Simulation summary

- the gas-phase dissociative ionization e⁻ + dmae → (CH3)2NCH2CH2⁺ (rearranged) + O + 2 e⁻, parent molecule: 2-dimethylaminoethoxyl radical: B2GP-PLYP-D3(BJ)//ωB97X-D3(BJ) (remark: not checked against measurements) reaction threshold energy from thermochemistry at 0 K 8.45 eV
- gas-phase dissociative ionization e⁻ + EtCOOH → CH3CHC(O)OH + H⁺ + 2 e⁻, parent molecule: propionic acid: CCSD(T)//ωB97X-D3(BJ) reaction threshold energy from thermochemistry at 0 K 17.58 eV